Computed values

RPBE//rev-vdW-DF2 gives Al(CH₃)I* → Al(CH₃)* + I* on Al/Cu-terminated η2-CuAl(001) (axes b < c < a) (remark: this method puts whole depositions too far uphill) a reaction energy (each species adsorbed separately) of -0.14 eV. PBEsol ΔSCF on HSE06 geometries gives a Zr atom (bonded to 6 O at 2.04 to 2.43 Å and 1 Zr at 3.28 Å; 2.0 Å from the defect's centre; 4.2 Å into the orthorhombic Hf0.5Zr0.5O2 from the interface) at an O vacancy (charge -2; 5.9 Å into the orthorhombic Hf0.5Zr0.5O2 from the interface) in a stack of orthorhombic Hf0.5Zr0.5O2(100) on amorphous SiO2 (remark: atoms' shifts narrowly missed their lab check; one small model of the interface; the alloy is an ordered stand-in) a core-level Zr 3d binding-energy shift (relative to the mean line inside the orthorhombic Hf0.5Zr0.5O2 without the defect) of -1.96 eV, an initial-state part of the Zr 3d shift (relative to the mean line inside the orthorhombic Hf0.5Zr0.5O2 without the defect) of -1.05 eV and a final-state (screening) part of the Zr 3d shift (relative to the mean line inside the orthorhombic Hf0.5Zr0.5O2 without the defect) of -0.91 eV. HSE06 gives S added to a threefold-coordinated C atom (bonded to three Si) near the interface of SiO₂ with the polar surfaces of 4H-SiC (0.9 Å inside 4H-SiC from interface 2, SiO₂/4H-SiC on the (0001̄) C face) (remark: one site in one model; the site was built around H, so may be tight; a lower structure may be missing; not checked against measurements) a binding energy (positive if bound) relative to a free S atom (charge -1 before and after) of 2.14 eV and a binding energy (positive if bound) relative to a free S atom (Fermi level at the CBM of 4H-SiC) of 2.14 eV. DD-r2SCAN predicts that a nearest-neighbor Va_N–Be_Al pair in 2H-aluminium nitride (total magnetization (μB): 1 for q = +1, 0 for q = 0) (remark: such barriers missed their lab check, and real ones can be far lower) has a classical capture barrier from the configuration-coordinate curves (electron capture at charge +1) of 2.22 eV, a Marcus capture barrier (electron capture at charge +1) of 2.03 eV, a classical capture barrier from the configuration-coordinate curves (hole capture at charge 0) of 0.40 eV and a Marcus capture barrier (hole capture at charge 0) of 0.28 eV.